Simulation summary

A self-trapped electron in triclinic lanthanum zirconium oxide (La4Zr3O12) [P1] was studied in DFT (r2SCAN), where its self-trapping energy equals 0.66 eV, its E_c − E_t equals 2.33 eV and its lattice distortion energy equals 1.67 eV.

Within r2SCAN+rVV10, a neutral Ir-site vacancy (V(Ir)) in rhombohedral thorium cobalt iridium selenide (Th8Co3IrSe4) [R-3m] (μ_Ir at the Ir-rich limit) is found to have a ΔE_f of 3.0 eV.

Within hybrid DFT (HSE06), a Sn dopant on an As site (Sn(As)) in monoclinic ordered TiRhSb0.5As0.5 [Pm] (1b (0.62, 0.5, 0.37)) is found to have an E(0/−1) - E_VBM of 0.02 eV and an E_CBM - E(0/−1) of 1.48 eV.

Within DFT (r2SCAN), a (0001)-oriented hexagonal Ni surface [P6_3/mmc] (outermost layer Ni, subsurface Ni) is found to have a mean specific surface energy of 2.08 J m-2 and a mean direction-averaged surface stress (tensile positive) of 2.1 N/m. In experiments on Ni (Fm-3m), the mean surface energy is 2.28 J/m² (crystal-vapor).

Within hybrid DFT (HSE06), the La-Cu pair (La(Al)–Cu(i)) in alpha-Al2O3 is found to have a μ_spin(q = +3) of 2 μ_B and a μ_spin(q = +1) of 0 μ_B.

a (100)-oriented monoclinic C16H12CoN6S2 surface [C2/c] (outermost layer a half layer of H, subsurface H, C, C, H, C, C, a half layer of H and C, from the bulk band edges) was studied in hybrid DFT (HSE06), where its EA equals 1.8 eV.

Within hybrid DFT (HSE06), the (0001) facet of rhombohedral rubidium lutetium sulfide (RbLuS2) [R-3m] (outermost layer a half layer of Rb, subsurface S, from the bulk band edges) (remark: The ionisation energy lies outside the usual range, so it may be wrong) is found to have an EA of -1.3 eV.

The (10-10) facet of hexagonal Mg3PdAu2Ga3 intermetallic [P-62m] (outermost layer Mg, subsurface Au) was studied in DFT (r2SCAN), where its surface energy equals 1.1 J m-2.